Ir(cod)Cp adsorbed on Ir(211) precovered with 1.6 (Cp) per nm², 1.82 nm² cell, cod: 1,5-cyclooctadiene by optB88-vdW//rev-vdW-DF2 (remark: the same calculation in rev-vdW-DF2 missed its lab check on clean surfaces) → formation energy (against Ir(cod)Cp(g)) -3.12 eV, adsorption energy relative to that on the clean surface (positive = destabilized) 0.84 eV
Al(CH3)2Cp adsorbed on Al-terminated Ni2Al3(10-11) by r2SCAN+rVV10//rev-vdW-DF2 (remark: the same calculation in rev-vdW-DF2 missed its lab check; an adsorbate's ring lies on the surface, and has nearly left its metal) → formation energy (against Al(CH3)2Cp(g)) -1.90 eV, formation energy relative to Al(s), CH4(g) and H2(g) 5.98 eV